Simulation summary

When Mg on Hf's site in a stack of amorphous HfO2 between TiN(001) electrodes (2.4 Å from the electrode's outer plane at interface 1, at a site bonded to 1 N + 5 O, 8.6×10¹³ per cm²) is calculated with HSE06 (remark: one site in one model; a hybrid's energy for a metal is a doubtful reference; not checked against measurements), the formation enthalpy at the electrode's Fermi level, hcp magnesium and hcp hafnium references is 0.71 eV.